{"formula": "4H-silicon carbide", "case": "B on the Si site paired with a missing Si atom, at two h-type Si lattice sites, spin moment 2 μB in the -1 charge state and 3 μB in the -2 charge state, the -1 state being metastable rather than the lowest-energy form", "xc": "HISS", "remark": "may be a broken-symmetry spin state; the spin is unsure; the pair isn't bound at some charges", "ΔQ (-1/-2) [amu^½ Å]": 0.76, "max. atomic displacement, -1/-2 [Å]": 0.10}